DFT results

r2SCAN run on diamond cubic Si (Fd-3m), pair made of a substitutional selenium impurity and a substitutional aluminum impurity, M_tot = 0 μ_B at q = +1, M_tot = 1 μ_B at q = 0 (remark: such values missed their lab check) finished: emission width at 0 K (electron capture at charge +1) = 0.06 eV, emission width at 0 K (hole capture at charge 0) = 0.07 eV
transition-state theory with Eckart tunneling on r2SCAN-D4//ωB97X-D3(BJ) run on gas-phase reaction between RuO4 and HF yielding the addition product RuO3(OH)F (remark: not checked against measurements; may be far slower at low pressure) finished: log10 of the rate constant in cm³ molecule⁻¹ s⁻¹ (100 °C, high-pressure limit) = -24.5, log10 of the rate constant in cm³ molecule⁻¹ s⁻¹ (200 °C, high-pressure limit) = -22.0, log10 of the rate constant in cm³ molecule⁻¹ s⁻¹ (300 °C, high-pressure limit) = -20.3, log10 of the rate constant in cm³ molecule⁻¹ s⁻¹ (400 °C, high-pressure limit) = -19.1